Simulation summary

Within PBEsol ΔSCF on r2SCAN+rVV10 geometries, a surface Zn atom (bonded to 3 O, and to O of the adsorbate; 1.2 Å below the adsorbate-free surface's top heavy atom) beside the adsorbed product of the step O-H* + AlMe2(OiPr) → O-AlMe(OiPr)* + CH4 on hydroxylated wurtzite ZnO(0001), with 5.6 bridging OH per nm² (coverage 0.92 per nm²) (remark: its lab check passed, but had no case like this; the slab has an unscreened polarization field; the slab's own field lowers the top's lines by roughly 0.2 eV against the substrate's; its calibration, in a metal, may not carry over; the product may have lower forms) is found to have a Zn 2p3/2 binding energy (referenced to the vacuum level of the adsorbate-free surface, calibrated to one measured line) of 1024.46 eV.